First-principles data

NiNaF3 [Pm-3m, cubic], lattice parameters set to NiHgF3 values by PBEsol (remark: doubtful) => net magnetic moment μ 0.0 Bohr magnetons per atom; vs experiment: unstrained NiNaF3 (phase not stated): saturation moment per atom = 0.0118 μB (in a saturating field, 77 K, weak ferromagnetic moment of canted antiferromagnet)
La2O3 [P-3m1, trigonal] by HSE06@PBE => computed VBM–CBM gap 5.7 eV; vs experiment: band gap = 5.8 eV (hexagonal)
Ti2Mo2SeTe7 [P3m1, trigonal] by rev-vdW-DF2 => average DOS within approximately ±0.4 eV of the Fermi level 0.465 states/eV per atom
Hf2WMo3N6 [P3m1, trigonal], uniaxial strain ∥ [0001]: -0.8% by vdW-DF2 => average DOS within approximately ±0.4 eV of the Fermi level 0.413 states/eV per atom